First-principles data

Crystal  System  Theory  Remark  Result
O vacancy defect near the polar-face SiO2/4H-SiC interface, model no. 3  1.1 Å into the amorphous SiO2 from interface 1, the Si face (0001) of 4H-SiC against SiO2, site bonded to 2 Si  HISS  one site in one model; the same calculation in HSE06 missed its lab check  U_eff (q = +1) -0.07 eV; U_eff (q = 0) 2.97 eV
a Ga vacancy near the interface of SiO2 on GaN(1-100)  4.3 Å into the GaN from interface 2, at a site bonded to 4 N  HSE06  one site in one model; the defect moves or rebonds away from this site; this method missed its lab check  U_eff (q = 0) 0.46 eV